{"formula": "K₂Nb₃Cl₉", "sg": "C2/m", "xc": "r²SCAN+rVV10", "formation energy from the elements [eV per atom]": -1.83}
{"formula": "HfTi₄N₄", "sg": "I4/m", "xc": "GGA-PBEsol", "V/N [Å³ per atom]": 10.8}
{"formula": "KV₄O₁₀", "sg": "Cmcm", "xc": "r²SCAN", "remark": "the magnetic order is undecided", "magnetization M [μB per atom]": 0.00}
{"formula": "Mn8Si2B3", "sg": "Pmmn", "case": "(001) surface", "xc": "r²SCAN", "oxygen adsorption energy calculated with the r²SCAN functional [eV]": -1.40, "nitrogen adsorption energy calculated with the r²SCAN functional [eV]": -1.21, "r²SCAN adsorption energy difference ΔE_N* − ΔE_O* [eV]": 0.183}